| formula | symmetry | case | functional | remark | result |
|---|---|---|---|---|---|
| hexagonal BN | - | vacancy-hydrogen pair (V_N–Hᵢ), at the measured lattice, charge -1, spin 1/2, about Cs symmetry, nucleus: B with 3 N at 1.44 to 1.47 Å, 2.67 Å from the atom with the most spin, mean of 2 alike | PBEsol on HSE06 geometries | - | ¹¹B isotropic HFCC 1.61 MHz; b(¹¹B) (A∥ = a + 2b) 1.06 MHz; e²qQ/h for ¹¹B 3.29 MHz; N↑ − N↓ in the atom's Voronoi cell 0.017 electrons |
| low quartz (SiO₂) | - | boron-phosphorus pair (B_Si–P_Si), charge -1, spin 1/2, about C1 symmetry, nucleus: B with 4 O at 1.46 to 1.49 Å, part of the defect, 2.83 Å from the atom with the most spin | DD-PBE0 on HSE06 geometries | this charge is never the stable one | ¹¹B isotropic HFCC -5.54 MHz; b(¹¹B) (A∥ = a + 2b) 1.33 MHz; e²qQ/h for ¹¹B 0.31 MHz; N↑ − N↓ in the atom's Voronoi cell -0.001 electrons |
| 3C-SiC | F4̄3m | boron-on-silicon substitution (B_Si), 3C polytype, charge 0, spin 1/2, about C3v symmetry, nucleus: B with 3 C at 1.65 to 1.66 Å, part of the defect, 2.42 Å from the atom with the most spin | HSE06 | in a test radical the isotropic part was over 25% off the all-electron value | ¹¹B isotropic HFCC -2.14 MHz; b(¹¹B) (A∥ = a + 2b) 2.19 MHz |